Formula; Space group; System; Theory; Result
monoclinic ordered Ge0.25Si0.75O2; C2/m; (010) in-plane biaxial strain of +0.75%; DFT (PBE); directional harmonic mean hole mass ⟨1/m_h*⟩⁻¹ 1.342 m_e
monoclinic MnZnPI; Cm; (010) in-plane biaxial strain of +0.75%; BLYP; total magnetic moment per atom 0.0 μB per atom